With a mean-field microkinetic model on optB88-vdW//rev-vdW-DF2 (worse than guessing on published processes), we obtain for thermal ALD of Mo on Mo(110) from Mo((CH3)3CN)2Cl2, then B2H6 (doses: 10 Pa for 2 s then 100 Pa for 10 s, with 5 s purges) (remark: this model missed its lab check; the model has no sink for the precursor's carbon, so any that stays limits growth; saturation is unsure, as dense layers rebuild the surface; no growth of Mo, with solid B favoured; that may be false, as this functional puts deposition too far uphill) a net Mo growth per cycle (200 °C) of 0.00 atoms/nm², a net Mo growth per cycle (300 °C) of 0.00 atoms/nm² and a net Mo growth per cycle (400 °C) of 0.00 atoms/nm².
Calculations on thermal ALD of Mo3Si on Si-terminated Mo3Si(110) using Mo(C6H6)2, SiH4 and H2 in sequence (doses: 10 Pa for 2 s then 100 Pa for 10 s then 100 Pa for 10 s, with 5 s purges) with a mean-field microkinetic model on RPBE//rev-vdW-DF2 (worse than guessing on published processes) (remark: this model missed its lab check; the model has no sink for the precursor's carbon, so any that stays limits growth; no growth of Mo3Si; that may be false, as this functional puts deposition too far uphill) yield a net Mo growth per cycle (100 °C) of 0.00 atoms/nm², a net Si growth per cycle (100 °C) of 0.00 atoms/nm², a net Mo growth per cycle (200 °C) of 0.00 atoms/nm², a net Si growth per cycle (200 °C) of 0.00 atoms/nm², a net Mo growth per cycle (300 °C) of 0.00 atoms/nm² and a net Si growth per cycle (300 °C) of 0.00 atoms/nm².